## hexagonal GeSb4Te7 (P-3m1), B on Ge's site
a hydrogen-like model (on r2SCAN+rVV10's band mass) results
remark: a hydrogen-like estimate
depth of the defect donor level from the conduction band edge (HSE06 hybrid functional): 0.00 eV
HSE06 energy separation between the deepest defect level and the nearest band edge: 0.00 eV

## C6O2F4 (P21/c), As on C's site
the study of a defect in HSE06 (with r2SCAN+rVV10's lattice and size correction) results
depth of the defect donor level from the conduction band edge (HSE06 hybrid functional): 2.42 eV
HSE06 energy separation between the deepest defect level and the nearest band edge: 0.41 eV

## Cd2OTe (I-42d, no. 122), Bi_Cd center
a hydrogen-like model (on r2SCAN's band mass) results
remark: a hydrogen-like estimate
depth of the defect donor level from the conduction band edge (HSE06 hybrid functional): 0.00 eV

## BiIn3S4 (Cc), Cd on In's site
the study of a defect in HSE06 (on r2SCAN+rVV10's structures) results
depth of the defect donor level from the conduction band edge (HSE06 hybrid functional): 0.24 eV
HSE06 defect acceptor level above the VBM: 0.97 eV
HSE06 energy separation between the deepest defect level and the nearest band edge: 0.24 eV